Relaxed structures from a DFT study of a Si vacancy near the interface of pseudomorphic Si0.5Ge0.5 on Si(001)

They can include metastable forms and reference structures, such as a clean host or a free molecule. Learned potentials proposed many of the starting structures, and made any amorphous part.

A periodic cell (Ge60Si179, charge -1, net moment 1 μB), relaxed in HSE06:
239
Lattice="12.174 0 0 0 12.174 0 0 0 33.1968" pbc="T T T"
Ge 7.903 0.594 0.685
Si 11.585 1.816 0.669
Si 3.04 3.019 0.727
Si 6.668 4.265 0.664
Ge 10.338 5.469 0.66
Ge 1.828 6.667 0.711
Si 5.459 7.966 0.682
Ge 9.108 9.159 0.695
Ge 0.622 10.308 0.695
Si 4.264 11.571 0.723
Ge 0.022 0.021 2.112
Si 3.651 1.208 2.112
Ge 7.246 2.454 2.108
Ge 10.994 3.628 2.098
Si 2.412 4.815 2.111
Ge 6.074 6.113 2.051
Ge 9.785 7.318 2.13
Si 1.227 8.497 2.125
Si 4.893 9.765 2.096
Si 8.475 10.962 2.126
Si 1.862 0.621 3.519
Si 5.441 1.796 3.523
Ge 9.123 3.049 3.528
Si 0.624 4.264 3.523
Ge 4.228 5.481 3.503
Ge 7.897 6.739 3.534
Si 11.636 7.885 3.523
Ge 3.056 9.157 3.514
Si 6.679 10.37 3.517
Ge 10.313 11.563 3.514
Si 6.081 0.007 4.911
Si 0.026 6.073 4.895
Si 3.65 7.314 4.909
Si 7.287 8.577 4.91
Ge 10.995 9.71 4.918
Si 2.47 11.016 4.914
Ge 9.721 1.221 5.005
Ge 1.223 2.437 4.952
Ge 4.863 3.626 4.953
Ge 8.497 4.883 4.977
Si 7.845 0.632 6.348
Ge 1.845 6.674 6.323
Ge 5.476 7.915 6.307
Ge 9.124 9.111 6.345
Ge 0.647 10.439 6.35
Si 4.268 11.612 6.293
Si 11.575 1.831 6.391
Si 3.036 3.069 6.378
Si 6.686 4.231 6.372
Ge 10.396 5.494 6.362
Si 7.262 2.432 7.742
Si 10.995 3.644 7.746
Ge 4.859 9.795 7.721
Si 0.013 0.062 7.806
Ge 3.658 1.233 7.765
Si 2.468 4.865 7.762
Ge 6.087 6.064 7.777
Si 9.724 7.297 7.78
Ge 1.208 8.541 7.753
Ge 8.56 11.015 7.755
Ge 9.132 3.039 9.106
Si 1.821 0.645 9.189
Si 5.482 1.889 9.173
Ge 0.637 4.26 9.179
Si 4.245 5.458 9.175
Si 7.928 6.713 9.152
Ge 11.532 7.926 9.204
Ge 3.039 9.173 9.202
Ge 6.707 10.389 9.181
Si 10.395 11.585 9.18
Ge 6.112 0.089 10.604
Ge 9.764 1.23 10.602
Si 1.275 2.445 10.607
Si 4.828 3.661 10.572
Ge 8.524 4.895 10.555
Si 0.052 6.101 10.587
Ge 3.665 7.282 10.607
Ge 7.326 8.517 10.602
Si 10.927 9.781 10.582
Si 2.405 11.023 10.561
Si 7.946 0.649 12.033
Ge 11.631 1.873 12.044
Si 3.049 3.075 12.011
Ge 6.662 4.251 11.986
Ge 10.395 5.52 11.979
Si 1.829 6.667 12.004
Si 5.492 7.908 12.002
Si 9.145 9.208 11.994
Ge 0.594 10.392 11.973
Ge 4.215 11.629 11.981
Si 12.166 0.012 13.425
Si 3.637 1.272 13.399
Si 7.345 2.453 13.401
Si 2.441 4.888 13.418
Ge 9.738 7.367 13.406
Ge 1.229 8.511 13.389
Ge 4.874 9.75 13.376
Si 8.571 11.011 13.377
Ge 11.013 3.746 13.512
Ge 6.058 6.108 13.454
Ge 1.823 0.612 14.812
Ge 5.489 1.85 14.796
Si 9.114 3.101 14.802
Si 7.938 6.68 14.797
Ge 6.741 10.4 14.777
Si 10.361 11.584 14.784
Si 0.69 4.419 14.915
Si 4.21 5.488 14.853
Ge 11.569 7.996 14.887
Ge 3.063 9.11 14.861
Si 6.066 0.01 16.21
Ge 9.718 1.245 16.17
Ge 1.224 2.503 16.224
Si 4.883 3.692 16.2
Si 8.561 4.901 16.191
Ge 7.363 8.515 16.178
Si 10.978 9.852 16.247
Si 3.665 7.287 16.281
Ge 2.338 10.915 16.323
Ge 0.157 6.279 16.449
Si 6.725 4.284 17.547
Si 5.528 7.897 17.543
Si 7.879 0.604 17.569
Si 11.546 1.846 17.587
Si 3.089 3.088 17.592
Si 10.363 5.514 17.601
Si 9.172 9.158 17.568
Si 4.262 11.554 17.578
Si 0.543 10.156 17.79
Si 2.037 7.036 17.991
Si 3.647 1.217 18.927
Si 7.298 2.442 18.912
Si 10.953 3.67 18.939
Si 6.108 6.082 18.93
Si 9.772 7.346 18.947
Si 4.839 9.682 18.894
Si 8.49 10.95 18.922
Si 12.131 12.15 18.885
Si 2.48 4.915 18.968
Si 2.885 8.786 19.909
Si 11.694 8.02 20.117
Si 1.793 0.556 20.236
Si 5.482 1.798 20.276
Si 9.123 3.042 20.28
Si 0.625 4.266 20.28
Si 4.319 5.409 20.321
Si 7.934 6.7 20.276
Si 6.662 10.304 20.268
Si 10.319 11.569 20.278
Si 2.348 10.739 21.4
Si 9.709 1.208 21.635
Si 1.209 2.397 21.611
Si 8.524 4.869 21.633
Si 12.172 6.154 21.552
Si 3.639 7.264 21.575
Si 7.29 8.5 21.635
Si 10.93 9.7 21.58
Si 6.061 12.127 21.615
Si 4.896 3.593 21.665
Si 0.588 10.303 22.92
Si 4.174 11.444 22.852
Si 7.883 0.579 22.985
Si 11.553 1.808 22.977
Si 3.029 3.003 22.977
Si 6.71 4.237 23.004
Si 10.372 5.487 22.952
Si 1.818 6.669 22.95
Si 5.449 7.892 22.96
Si 9.122 9.112 22.973
Si 3.615 1.125 24.268
Si 10.953 3.648 24.323
Si 2.42 4.844 24.323
Si 6.066 6.07 24.332
Si 9.732 7.287 24.331
Si 1.206 8.497 24.311
Si 4.841 9.713 24.31
Si 8.51 10.931 24.337
Si 0 12.137 24.304
Si 7.299 2.403 24.351
Si 1.811 0.578 25.678
Si 5.442 1.769 25.655
Si 9.132 3.023 25.694
Si 0.6 4.245 25.693
Si 4.242 5.451 25.689
Si 7.901 6.677 25.687
Si 11.559 7.897 25.689
Si 3.024 9.107 25.681
Si 6.671 10.326 25.679
Si 10.347 11.54 25.682
Si 1.212 2.414 27.043
Si 4.849 3.608 27.029
Si 3.635 7.283 27.046
Si 7.287 8.503 27.046
Si 2.424 10.935 27.046
Si 6.071 12.149 27.046
Si 9.744 1.195 27.052
Si 8.509 4.847 27.052
Si 12.164 6.073 27.056
Si 10.949 9.721 27.055
Si 7.902 0.59 28.403
Si 11.567 1.809 28.415
Si 3.034 3.025 28.411
Si 6.678 4.225 28.401
Si 10.336 5.462 28.415
Si 1.815 6.685 28.419
Si 5.462 7.888 28.405
Si 9.113 9.118 28.411
Si 0.603 10.337 28.414
Si 4.247 11.547 28.411
Si 3.643 1.202 29.776
Si 7.293 2.41 29.777
Si 10.955 3.637 29.778
Si 2.433 4.858 29.776
Si 6.068 6.058 29.765
Si 9.72 7.29 29.774
Si 1.211 8.518 29.779
Si 4.86 9.718 29.764
Si 8.511 10.948 29.776
Si 0.008 12.164 29.781
Si 5.46 1.816 31.147
Si 9.124 3.025 31.135
Si 0.614 4.244 31.138
Si 7.886 6.681 31.133
Si 11.55 7.909 31.127
Si 3.043 9.123 31.141
Si 6.676 10.338 31.131
Si 10.348 11.564 31.129
Si 1.832 0.596 31.156
Si 4.253 5.468 31.151
Si 9.763 1.213 32.503
Si 1.234 2.428 32.52
Si 4.842 3.639 32.524
Si 8.48 4.845 32.486
Si 0.001 6.084 32.471
Si 3.666 7.31 32.508
Si 7.271 8.513 32.493
Si 10.949 9.739 32.483
Si 2.471 10.95 32.518
Si 6.051 12.155 32.5

A periodic cell (Ge60Si179), relaxed in HSE06:
239
Lattice="12.174 0 0 0 12.174 0 0 0 33.1968" pbc="T T T"
Ge 7.905 0.598 0.685
Si 11.587 1.82 0.669
Si 3.043 3.024 0.727
Si 6.67 4.269 0.665
Ge 10.34 5.473 0.662
Ge 1.832 6.671 0.711
Si 5.464 7.972 0.68
Ge 9.111 9.164 0.695
Ge 0.625 10.312 0.695
Si 4.267 11.576 0.721
Ge 0.021 0.023 2.112
Si 3.651 1.21 2.112
Ge 7.245 2.456 2.108
Ge 10.993 3.63 2.099
Si 2.412 4.817 2.112
Ge 6.073 6.116 2.051
Ge 9.783 7.32 2.131
Si 1.226 8.498 2.125
Si 4.892 9.768 2.096
Si 8.473 10.963 2.127
Si 1.862 0.618 3.518
Si 5.441 1.793 3.524
Ge 9.122 3.046 3.528
Si 0.624 4.261 3.524
Ge 4.229 5.478 3.504
Ge 7.896 6.736 3.536
Si 11.635 7.882 3.524
Ge 3.056 9.153 3.514
Si 6.677 10.366 3.519
Ge 10.312 11.56 3.513
Si 6.077 0.001 4.912
Si 0.021 6.067 4.897
Si 3.646 7.308 4.911
Si 7.281 8.569 4.913
Ge 10.99 9.704 4.917
Si 2.466 11.01 4.913
Ge 9.717 1.215 5.005
Ge 1.221 2.431 4.952
Ge 4.861 3.621 4.955
Ge 8.492 4.877 4.979
Si 7.841 0.622 6.349
Ge 1.842 6.662 6.325
Ge 5.47 7.901 6.312
Ge 9.119 9.1 6.345
Ge 0.643 10.428 6.347
Si 4.264 11.601 6.292
Si 11.572 1.821 6.389
Si 3.034 3.057 6.38
Si 6.683 4.22 6.376
Ge 10.392 5.483 6.365
Si 7.257 2.417 7.746
Si 10.991 3.63 7.746
Ge 4.851 9.781 7.721
Si 0.006 0.049 7.804
Ge 3.653 1.218 7.766
Si 2.462 4.85 7.765
Ge 6.075 6.046 7.786
Si 9.714 7.284 7.782
Ge 1.2 8.528 7.751
Ge 8.551 11.002 7.756
Ge 9.131 3.02 9.107
Si 1.813 0.627 9.187
Si 5.477 1.868 9.178
Ge 0.632 4.24 9.182
Si 4.234 5.43 9.188
Si 7.917 6.699 9.156
Ge 11.525 7.909 9.203
Ge 3.031 9.155 9.201
Ge 6.699 10.372 9.182
Si 10.389 11.567 9.177
Ge 6.105 0.068 10.612
Ge 9.758 1.206 10.604
Si 1.267 2.421 10.61
Si 4.811 3.625 10.588
Ge 8.516 4.874 10.551
Si 0.043 6.082 10.585
Ge 3.654 7.263 10.607
Ge 7.31 8.502 10.607
Si 10.917 9.762 10.58
Si 2.392 11.003 10.558
Si 7.944 0.625 12.038
Ge 11.627 1.842 12.05
Si 3.031 3.024 12.036
Ge 6.656 4.223 11.981
Ge 10.386 5.497 11.975
Si 1.82 6.64 12.004
Si 5.475 7.89 12.006
Si 9.135 9.188 11.993
Ge 0.584 10.368 11.972
Ge 4.198 11.61 11.981
Si 3.606 1.212 13.443
Si 7.335 2.428 13.399
Si 2.435 4.858 13.414
Ge 6.053 6.082 13.443
Ge 9.725 7.344 13.399
Ge 1.217 8.487 13.385
Ge 4.848 9.736 13.377
Si 8.563 10.984 13.386
Si 12.156 12.15 13.437
Ge 11 3.718 13.504
Ge 5.479 1.822 14.794
Si 9.104 3.08 14.799
Si 4.213 5.45 14.839
Si 7.927 6.659 14.79
Ge 6.715 10.389 14.767
Si 10.353 11.564 14.799
Ge 1.786 0.523 14.883
Si 0.685 4.37 14.899
Ge 11.561 7.955 14.878
Ge 3.043 9.068 14.87
Ge 7.314 8.496 16.15
Ge 9.699 1.227 16.175
Ge 1.22 2.469 16.233
Si 4.887 3.667 16.194
Si 8.553 4.884 16.183
Si 10.922 9.792 16.248
Si 6.042 12.161 16.211
Si 3.673 7.246 16.263
Ge 0.153 6.229 16.423
Ge 2.301 10.788 16.433
Si 6.722 4.275 17.543
Si 5.51 7.883 17.544
Si 9.098 9.152 17.546
Si 7.856 0.598 17.571
Si 11.535 1.829 17.585
Si 3.098 3.062 17.582
Si 10.362 5.494 17.585
Si 4.249 11.531 17.605
Si 2.044 6.965 17.939
Si 0.382 10.095 17.915
Si 3.651 1.211 18.934
Si 7.296 2.443 18.914
Si 10.956 3.662 18.94
Si 6.123 6.081 18.922
Si 9.747 7.352 18.893
Si 4.872 9.678 18.905
Si 8.483 10.957 18.923
Si 12.108 12.164 18.948
Si 2.508 4.888 18.955
Si 11.662 8.213 19.963
Si 2.948 8.824 19.965
Si 1.801 0.578 20.255
Si 5.484 1.808 20.281
Si 9.117 3.066 20.279
Si 0.636 4.294 20.256
Si 4.335 5.42 20.316
Si 7.941 6.718 20.276
Si 6.675 10.318 20.286
Si 10.277 11.626 20.306
Si 0.063 6.268 21.434
Si 2.373 10.776 21.431
Si 1.215 2.435 21.616
Si 8.539 4.898 21.627
Si 3.677 7.273 21.588
Si 7.309 8.517 21.639
Si 10.934 9.773 21.581
Si 6.07 12.146 21.624
Si 9.694 1.26 21.659
Si 4.91 3.61 21.665
Si 10.415 5.57 22.878
Si 1.832 6.709 22.931
Si 0.603 10.335 22.927
Si 4.195 11.473 22.875
Si 7.882 0.606 23.001
Si 11.562 1.842 22.976
Si 3.041 3.028 22.978
Si 6.726 4.26 23.003
Si 5.478 7.912 22.972
Si 9.138 9.128 22.971
Si 3.626 1.155 24.278
Si 10.981 3.714 24.282
Si 2.422 4.874 24.31
Si 6.082 6.086 24.337
Si 9.755 7.31 24.323
Si 1.215 8.522 24.31
Si 4.856 9.732 24.318
Si 8.527 10.954 24.334
Si 0.008 12.17 24.308
Si 7.306 2.433 24.359
Si 1.821 0.602 25.682
Si 5.452 1.797 25.664
Si 9.156 3.07 25.668
Si 0.61 4.275 25.687
Si 4.246 5.477 25.681
Si 7.921 6.695 25.683
Si 11.573 7.919 25.69
Si 3.034 9.128 25.683
Si 6.688 10.344 25.68
Si 10.359 11.565 25.683
Si 9.759 1.233 27.035
Si 1.218 2.439 27.04
Si 4.85 3.634 27.029
Si 3.642 7.302 27.046
Si 7.303 8.52 27.044
Si 2.433 10.955 27.046
Si 6.084 12.169 27.043
Si 8.523 4.87 27.05
Si 0 6.095 27.058
Si 10.959 9.743 27.055
Si 7.917 0.618 28.392
Si 11.575 1.83 28.413
Si 3.038 3.045 28.411
Si 6.685 4.246 28.396
Si 10.346 5.481 28.417
Si 1.824 6.702 28.422
Si 5.473 7.904 28.402
Si 9.125 9.136 28.412
Si 0.612 10.354 28.415
Si 4.259 11.563 28.408
Si 0.014 0.007 29.779
Si 3.649 1.217 29.772
Si 7.297 2.428 29.773
Si 10.96 3.652 29.779
Si 2.437 4.873 29.779
Si 6.075 6.074 29.764
Si 9.727 7.306 29.776
Si 1.218 8.533 29.781
Si 4.868 9.732 29.762
Si 8.52 10.97 29.769
Si 5.465 1.828 31.144
Si 9.128 3.038 31.134
Si 0.618 4.255 31.141
Si 7.893 6.693 31.133
Si 11.557 7.92 31.129
Si 3.051 9.135 31.14
Si 6.685 10.353 31.126
Si 10.354 11.576 31.128
Si 1.838 0.607 31.154
Si 4.26 5.479 31.151
Si 9.764 1.223 32.503
Si 1.237 2.436 32.521
Si 4.845 3.647 32.523
Si 8.482 4.855 32.486
Si 0.004 6.093 32.473
Si 3.669 7.319 32.508
Si 7.275 8.525 32.49
Si 10.952 9.749 32.483
Si 2.474 10.959 32.517
Si 6.053 12.165 32.497

A periodic cell (Ge60Si179, charge -2), relaxed in HSE06:
239
Lattice="12.174 0 0 0 12.174 0 0 0 33.1968" pbc="T T T"
Ge 7.91 0.59 0.684
Si 11.594 1.811 0.666
Si 3.048 3.014 0.724
Si 6.675 4.26 0.662
Ge 10.346 5.465 0.659
Ge 1.835 6.663 0.709
Si 5.465 7.961 0.68
Ge 9.116 9.157 0.695
Ge 0.629 10.304 0.694
Si 4.269 11.567 0.721
Ge 6.076 6.108 2.05
Ge 0.024 0.018 2.111
Si 3.652 1.204 2.111
Ge 7.249 2.45 2.107
Ge 10.998 3.623 2.096
Si 2.415 4.81 2.109
Ge 9.789 7.315 2.129
Si 1.23 8.493 2.124
Si 4.894 9.761 2.094
Si 8.478 10.959 2.126
Si 1.859 0.623 3.519
Si 5.44 1.794 3.521
Ge 9.124 3.048 3.526
Si 0.625 4.263 3.522
Ge 4.227 5.48 3.501
Ge 7.897 6.738 3.532
Si 11.637 7.886 3.523
Ge 3.055 9.158 3.513
Si 6.678 10.37 3.515
Ge 10.313 11.562 3.515
Si 6.074 0.006 4.909
Si 0.024 6.072 4.894
Si 3.645 7.314 4.907
Si 7.283 8.576 4.906
Ge 10.992 9.709 4.92
Si 2.462 11.018 4.914
Ge 9.716 1.22 5.006
Ge 1.215 2.438 4.955
Ge 4.857 3.625 4.95
Ge 8.494 4.882 4.975
Si 7.835 0.633 6.345
Ge 1.839 6.679 6.324
Ge 5.468 7.92 6.301
Ge 9.116 9.111 6.343
Si 4.257 11.619 6.29
Si 11.563 1.837 6.396
Si 3.028 3.073 6.378
Si 6.678 4.234 6.366
Ge 10.392 5.495 6.361
Ge 0.64 10.444 6.354
Si 7.248 2.435 7.737
Ge 4.841 9.799 7.714
Si 0.002 0.069 7.812
Ge 3.647 1.239 7.767
Si 10.977 3.648 7.754
Si 2.456 4.869 7.763
Ge 6.074 6.068 7.77
Si 9.715 7.297 7.778
Ge 1.197 8.545 7.758
Ge 8.546 11.014 7.751
Ge 9.104 3.047 9.111
Si 7.914 6.713 9.143
Si 1.809 0.66 9.196
Si 5.469 1.903 9.175
Ge 0.622 4.268 9.182
Si 4.233 5.47 9.173
Ge 11.518 7.932 9.207
Ge 3.027 9.181 9.206
Ge 6.685 10.395 9.171
Si 10.376 11.591 9.178
Ge 6.096 0.097 10.596
Ge 9.738 1.233 10.6
Si 1.261 2.461 10.618
Si 4.811 3.679 10.575
Ge 8.48 4.899 10.565
Si 0.029 6.106 10.593
Ge 3.645 7.287 10.611
Ge 7.302 8.519 10.581
Si 10.911 9.79 10.582
Si 2.39 11.033 10.564
Si 7.918 0.659 12.036
Ge 11.603 1.881 12.037
Si 3.034 3.119 12.021
Ge 6.615 4.281 12.026
Ge 10.358 5.516 11.969
Si 1.806 6.677 12.012
Si 5.481 7.91 11.995
Si 9.11 9.217 11.972
Ge 0.581 10.398 11.976
Ge 4.204 11.647 11.979
Si 12.156 0.028 13.42
Si 3.635 1.309 13.38
Si 7.31 2.46 13.41
Ge 9.672 7.368 13.368
Ge 1.202 8.518 13.396
Ge 4.879 9.759 13.352
Si 8.553 11.015 13.373
Ge 10.982 3.746 13.506
Si 2.406 4.918 13.456
Ge 5.966 6.137 13.517
Ge 1.82 0.689 14.782
Ge 5.452 1.896 14.822
Si 9.09 3.087 14.799
Si 7.894 6.682 14.801
Ge 11.51 7.922 14.836
Ge 3.08 9.107 14.829
Ge 6.73 10.405 14.786
Si 10.353 11.574 14.772
Si 0.626 4.447 14.921
Si 4.09 5.608 14.971
Si 6.066 0.036 16.211
Ge 9.729 1.232 16.168
Ge 1.211 2.547 16.233
Si 4.805 3.748 16.224
Si 8.5 4.877 16.18
Ge 7.324 8.51 16.205
Si 10.973 9.798 16.18
Ge 2.413 10.988 16.203
Ge 0.14 6.29 16.469
Si 3.425 7.404 16.468
Si 6.673 4.293 17.547
Si 10.335 5.432 17.536
Si 7.894 0.597 17.567
Si 11.586 1.753 17.589
Si 3.009 3.243 17.65
Si 5.444 7.93 17.555
Si 9.193 9.115 17.564
Si 0.685 10.051 17.562
Si 4.263 11.61 17.583
Si 1.549 7.675 18.326
Si 3.632 1.302 18.91
Si 7.296 2.444 18.901
Si 10.969 3.61 18.92
Si 6.065 6.102 18.928
Si 9.769 7.251 18.916
Si 4.879 9.748 18.929
Si 8.54 10.932 18.909
Si 0.058 12.004 18.852
Si 2.339 5.183 18.951
Si 11.775 7.757 20.048
Si 2.986 8.916 20.057
Si 1.836 0.534 20.234
Si 10.398 11.499 20.241
Si 5.484 1.813 20.271
Si 9.139 3.008 20.265
Si 0.639 4.219 20.272
Si 4.253 5.444 20.295
Si 7.922 6.677 20.258
Si 6.719 10.322 20.268
Si 11.06 9.595 21.478
Si 2.44 10.795 21.483
Si 9.76 1.159 21.6
Si 1.223 2.364 21.597
Si 4.885 3.623 21.636
Si 8.53 4.842 21.619
Si 12.171 6.037 21.611
Si 3.69 7.289 21.616
Si 7.326 8.492 21.625
Si 6.099 12.143 21.611
Si 1.844 6.655 22.95
Si 9.212 9.071 22.907
Si 0.631 10.281 22.909
Si 4.242 11.475 22.901
Si 7.933 0.564 22.966
Si 11.575 1.781 22.969
Si 3.045 2.99 22.963
Si 6.713 4.226 22.986
Si 10.358 5.442 22.981
Si 5.501 7.884 22.987
Si 3.653 1.141 24.288
Si 7.327 2.391 24.332
Si 10.966 3.61 24.331
Si 2.443 4.83 24.319
Si 6.104 6.054 24.342
Si 9.754 7.27 24.33
Si 1.232 8.479 24.311
Si 4.885 9.709 24.326
Si 8.567 10.895 24.292
Si 0.016 12.108 24.295
Si 1.833 0.563 25.667
Si 5.481 1.769 25.661
Si 9.146 3.003 25.699
Si 0.619 4.229 25.687
Si 4.268 5.436 25.685
Si 7.929 6.665 25.697
Si 11.582 7.883 25.686
Si 3.053 9.096 25.678
Si 6.727 10.309 25.666
Si 10.368 11.523 25.676
Si 1.231 2.397 27.036
Si 4.88 3.602 27.034
Si 3.657 7.269 27.042
Si 2.446 10.923 27.04
Si 6.109 12.135 27.034
Si 9.758 1.175 27.05
Si 8.536 4.834 27.056
Si 0.01 6.058 27.052
Si 7.313 8.492 27.05
Si 10.967 9.706 27.053
Si 7.922 0.579 28.408
Si 11.584 1.797 28.41
Si 3.054 3.012 28.404
Si 6.702 4.222 28.407
Si 10.359 5.451 28.418
Si 1.835 6.673 28.414
Si 5.481 7.88 28.404
Si 9.135 9.107 28.416
Si 0.622 10.326 28.409
Si 4.275 11.535 28.397
Si 3.664 1.189 29.767
Si 7.31 2.402 29.779
Si 10.972 3.623 29.776
Si 2.45 4.845 29.77
Si 6.086 6.053 29.767
Si 9.737 7.279 29.776
Si 1.226 8.507 29.774
Si 4.875 9.709 29.761
Si 8.527 10.937 29.78
Si 0.023 12.152 29.777
Si 1.849 0.587 31.149
Si 5.473 1.809 31.144
Si 9.139 3.018 31.135
Si 0.629 4.234 31.135
Si 4.266 5.46 31.148
Si 7.902 6.675 31.135
Si 11.566 7.901 31.126
Si 3.055 9.116 31.137
Si 6.688 10.33 31.131
Si 10.363 11.556 31.129
Si 9.774 1.206 32.502
Si 1.246 2.418 32.516
Si 4.852 3.631 32.521
Si 8.49 4.838 32.486
Si 0.012 6.075 32.468
Si 3.675 7.303 32.505
Si 7.28 8.507 32.495
Si 10.96 9.732 32.482
Si 2.48 10.942 32.515
Si 6.059 12.148 32.498
